formula	case	functional	remark	infrared band strength per cell for out-of-plane polarisation [km/mol]
amorphous SiO2 with 4.1 OH per nm²	band of the Si-O stretch of OH bonded to Si (mixed with the motion of the slab's own bonds; the lower in wavenumber of 2 such; 4 modes per cell) at the reacting site before the step O-H* + Hf(NEtMe)4 → O-Hf(NEtMe)3* + HNEtMe, 1.5 nm² cell	rev-vdW-DF2	not checked against measurements; one small patch, and a learned potential made the glass	250